DFT results

Within r²SCAN + one-dimensional multiphonon theory with HSE06 coupling, the point defect In_Hf in monoclinic HfO2 (N↑ − N↓ equivalent to 1 μB at q = 0 and 0 μB at q = -1) (remark: the same atoms are lower as another defect; depends on the cell's size; the host also self-traps holes; from an extrapolated curve; near or past the s-wave limit, so it only shows fast capture; such values missed their lab check badly, and real capture can be far faster) is found to have a direct multiphonon hole capture cross-section at 300 K, charge state -1 of 3.1e-14 cm².